Simulation summary

compound; symmetry; case; theory; remark; result
monoclinic K₄B₁₀O₁₅(OH)₄; C2/c; Cl-on-O substitution, 8f (0.02, 0.21, 0.63), growth conditions giving the lowest defect formation energy; r2SCAN with HSE06 band edges; -; energy of defect formation with the Fermi level at the gap centre 3.57 eV
orthorhombic BaSbO(BO₃); Pnma; Si-on-B substitution; r2SCAN with HSE06 band edges; -; "number of unpaired electrons (q = +1) 0.00; number of unpaired electrons (q = 0) 1; number of unpaired electrons (q = -1) 0.00"
ZrCuSiAs-type LaZnAsO; -; antisite As on the O sublattice; r2SCAN with HSE06 band edges; further charges may be stable; "(+1/-1) transition level above the valence band 0.55 eV; (+1/-1) transition level below the conduction band 0.76 eV"
tetragonal Cd₄BeS₅; I4̄; Li-on-Be substitution, under the most favorable growth conditions for the defect; r2SCAN with HSE06 band edges; -; energy of defect formation with the Fermi level at the gap centre 0.39 eV
cubic SrMoO₃; Pm3̄m; (111) facet, half a plane of Mo termination above SrO₃; DFT-r2SCAN; -; work function Φ 3.3 eV
Ca5Ga6O14; Cmc21; N on O's site, site 8b at 0.13 0.12 0.38; r2SCAN with HSE06 band edges; further charges may be stable; free-to-bound emission linewidth at room temperature (hole capture in charge state -1) 0.64 eV
diamond-cubic Ge; -; P-S pair (P_Ge–S_Ge); DFT-HSE06; shallow levels aren't counted; only stable defect charge 1 e
BaSrAs2; P-62m; (11-20) surface, ending in 2 Ba over Ba, from the bulk band edges; r2SCAN+rVV10; -; CBM depth below vacuum 1.2 eV
CuAu-type In₀.₅Ga₀.₅As; -; Be-S pair (Be_Ga–S_As), ordered mixed crystal; DFT-r2SCAN; -; "lowest energy found relative to the nearest-neighbour configuration for defects 4.84 Å apart in charge state 0 0.17 eV; lowest energy found relative to the nearest-neighbour configuration for defects 5.01 Å apart in charge state 0 0.18 eV"
monoclinic CaSnS₂; P2₁/m; -; r2SCAN+rVV10; -; "computed band gap of the monolayer 1.09 eV; computed lowest single-layer direct bandgap 1.18 eV; computed single-layer band gap including spin-orbit interaction 1.09 eV"
cubic Ag₃AuSe₂; I4₁32; Sm-on-Ag substitution, under the most favorable growth conditions for the defect; r2SCAN with HSE06 band edges; further charges may be stable; energy of defect formation with the Fermi level at the gap centre 1.21 eV
hexagonal ZrBe₂; P6/mmm; manganese dissolved at low concentration; DFT-r2SCAN; "it replaces Be; Another defect let the crystal relax to a form that is 5 meV per atom lower, so the crystal may be unstable, though in a metal so small a gain may come from the sampling of k-points; with a chemical potential of -0.31 eV for the replaced atom"; solution energy relative to the elemental solute 0.52 eV